Calculated properties

Within r²SCAN+rVV10, MnCa2As2 in Ibam is found to have a G-modulus of 28 GPa and a Young's modulus (Y) of 72 GPa.
Within DFT (r2SCAN), AgPt4 in R-3m is found to have a G-modulus of 55 GPa and a Young's modulus (Y) of 152 GPa.
Au3Tl2Te2 in I213 was studied in r²SCAN+rVV10, where its G-modulus equals 9 GPa and its Young's modulus (Y) equals 26 GPa.
Within DFT (r2SCAN), PdNiTe in Pnma is found to have a G-modulus of 41 GPa and a Young's modulus (Y) of 112 GPa.